Computed values

crystal	space group	method	calculated smallest direct gap [eV]
monoclinic RbTlIn<sub>2</sub>Cl<sub>4</sub>	P2/m, #10	vdW-DF2	2.495
ZnTl2Se4	I-4	r2SCAN+D3(BJ)	0.590